the MgLa2Al (110) surface (P4/mmm, #123) (film thickness 5.3 Å) was studied in DFT-LDA (remark: doubtful: it includes the strain energy of another functional's geometry), where its surface formation energy equals 0.9 J/m2. Within r²SCAN, LN-type zinc metastannate is found to have a K0 of 195 GPa. Within GGA-PBEsol, a (10-10)-oriented slab of FePt2 (≈13 Å thick, Fe → Mn substitution at the outermost Fe sites) is found to have a magnetic moment per atom of 1.4 μB/atom. Within LC-ωPBE, In2Ta2CO7 (P1, #1) (distant dopant pair) is found to have a computed HOMO-LUMO energy gap ΔEHL of 6.234 eV. Within HSE, Sr2PdZn (R3m) (remark: doubtful: it includes the strain energy of another functional's geometry) is found to have a ΔEf of -0.5 eV/atom. The neutral tungsten vacancy (next to 3 S and 3 Se) in W3MoS6Se2 (P-6m2, #187) (36 atoms per supercell) was studied in HSE (remark: doubtful), where its cell spin magnetic moment equals 0.500 μ_B and its largest single-site spin moment (m_max) equals 0.133 μ_B. Within r²SCAN, Lu substituting for La in La3Pt4 (R-3) (1 in 12) is found to have a substitution energy of 0.0 eV. The (10-10) surface of Hf2NiAsP (P63/mmc) (9.8 Å film) was studied in r²SCAN, where its mean nearest-neighbour (NN) spacing equals 2.431 angstrom, its slab thickness between the outermost nuclei equals 8.394 angstrom and its shortest interatomic distance equals 2.098 angstrom. the Sc4CNO2 (100) surface (I4/mmm, #139) (film thickness 11.2 Å) was studied in r²SCAN, where its surface formation energy equals 1.2 J/m2. Within MACE-MPA-0+D3(BJ) (machine-learned potential), Ba2Bi3SbO8 (Cm, #8) is found to have an ω_max(Γ) of the simulation cell of 670.2 1/cm and a mixing energy relative to BaBi2O4 and BaSb2O4 in the C2/m structure of -3.293 meV/atom. tungsten digermanide (Fmmm, #69) was studied in r2SCAN+SOC, where its density of states N(E) averaged over approximately EF ± 0.4 eV equals 0.232 states/eV per atom. Cadmium at the copper position in PdCuF6 (R-3, #148) (substitution level 1/4) was studied in vdW-DF-C09 (remark: doubtful: it includes the strain energy of another functional's geometry), where its substitution energy equals -2.2 eV. The neutral zinc vacancy (site 4 of 4) in CdZn4Te5 (Cm, #8) (30 atoms per supercell) was studied in GGA-PBEsol (remark: doubtful), where its cell spin magnetic moment equals 0.426 μ_B and its largest single-site spin moment (m_max) equals 0.040 μ_B. Ba2Ag (P-3m1, #164) was studied in SevenNet-l3i5 (machine-learned potential), where its average volume per atom equals 50 Å^3/atom. the CaMg2S3 (010) surface (Immm, #71) (film thickness 8.1 Å) was studied in GGA-PBEsol, where its computed bandgap equals 3.1 eV. Within r²SCAN, the (100) surface of SrAg4Ge2 (Cmmm) (8.8 Å film) is found to have a computed bandgap of 0.0 eV. Within HSE, sulfur at the phosphorus position (site 4 of 8) in Ga5Al3P8 (Cm, #8) (substitution level 1/16) (remark: doubtful: it includes the strain energy of another functional's geometry) is found to have a substitution energy of 0.7 eV. Within optB88-vdW, the Cu2Zn3 (100) surface (Fdd2, #43) (film thickness 8.7 Å) is found to have a surface formation energy of 1.3 J/m2. the Hf2ZrN (100) surface (Cmmm, #65) (film thickness 4.8 Å) was studied in N12 (remark: doubtful: it includes the strain energy of another functional's geometry), where its surface formation energy equals 2.0 J/m2. Neutral copper in an interstitial position in InGaAl3As5 (Cm, #8) (30 atoms per supercell) was studied in r²SCAN, where its max. displacement of host atoms equals 0.094 angstrom. K substituting for Y in AlB2-type YB2 (P6/mmm) (1 in 8) was studied in r2SCAN+SOC, where its substitution energy equals 5.3 eV. Cs2PbF6 (P-3m1) was studied in GAM, where its computed Eg^dir equals 4.092 eV. Within EAM (force field), Ti4MoNi (P4/mmm) is found to have a K0 of 132 GPa. Within r²SCAN, KRbAg2O4 (Amm2, #38) is found to have a VRH shear modulus G of 14.65 GPa, an E_Hill of 38.31 GPa, a mixing energy relative to RbAgO2 and KAgO2 in the Cmcm structure of 5.856 meV/atom, a Poisson's ratio νH in the Hill approximation of 0.308, a polycrystalline longitudinal elastic wave velocity vl of 3.546 km s⁻¹ and a transverse elastic wave velocity in the polycrystal of 1.867 km s⁻¹. Within GGA-PBEsol, cobalt at the ruthenium position (next to 4 Al and 4 Ti) in Ti2Ru3IrAl2 (P4/mmm, #123) (substitution level 1/12) is found to have a substitution energy of 0.3 eV. the K2PbSeTe (010) surface (P2_1/m, #11) (film thickness 9.0 Å) was studied in HSEsol, where its ionisation energy equals 4.1 eV. Within r2SCAN+SOC, bismuth at the arsenic position in Co4AsSb3 (Pmm2, #25) (substitution level 1/4) is found to have a density of states N(E) averaged over approximately EF ± 0.4 eV of 0.675 states/eV per atom. Within r2SCAN0, selenium at the oxygen position (5-fold site) in magnesium metavanadate (C2/m, #12) (substitution level 1/36) is found to have a computed width of the largest electronic gap close to EF of 3.623 eV and a computed HOMO-LUMO energy gap ΔEHL of 3.623 eV. Vanadium at the zirconium position in a sheet of zirconium(IV) sulfide (11.1% V doping) was studied in HSE (remark: doubtful), where its ionisation energy equals 6.9 eV. Nitrogen at the sulfur position (site 5 of 5) in Zr4S5SeTe2 (Pm, #6) (substitution level 1/15) was studied in HSE06+D3(BJ), where its density of states N(E) averaged over approximately EF ± 0.4 eV equals 0.100 states/eV per atom. Within GFN1-xTB (tight binding), Ge5Si7C4 (P1, #1) is found to have a density of states N(E) averaged over approximately EF ± 0.4 eV of 0.152 states/eV per atom. The neutral strontium vacancy in strontium gallate (I-42d, #122) (28 atoms per supercell) was studied in GGA-PBEsol, where its cell spin magnetic moment equals 2 μ_B and its largest single-site spin moment (m_max) equals 0.182 μ_B.